Simulation summary

Compound, Space group, Case, Method, Remark, Result
monoclinic CdSnSi2O6, "C2/c, monoclinic", -, SevenNet-l3i5 (machine-learned potential), -, E_form -2.1 eV atom⁻¹
orthorhombic Pb2ZrTiO6, "Pmm2, orthorhombic", "-2.25% biaxial strain in the (001) plane, other dimensions held", SCAN, doubtful, direction-averaged hole mass mh (harmonic mean) 0.482 mₑ
hexagonal AlBNP, "P-6m2, hexagonal", on the lattice of AlBNAs, PBE+D3(BJ), without LO-TO splitting, highest Γ-point phonon frequency 914 1/cm
orthorhombic InAl5P6, "Pmm2, orthorhombic", on the lattice of InAl5As6, PET-MAD-S 1.6 (machine-learned potential), -, polycrystalline shear modulus in the Voigt-Reuss-Hill approximation 40.78 GPa; modulus of elasticity (Hill average) 96.82 GPa; polycrystalline Poisson's ratio ν (Hill average) 0.187; polycrystalline longitudinal sound velocity 6.460 km s⁻¹; polycrystalline transverse sound velocity 4.008 km s⁻¹; elastic-constant Debye temperature TD 457.7 K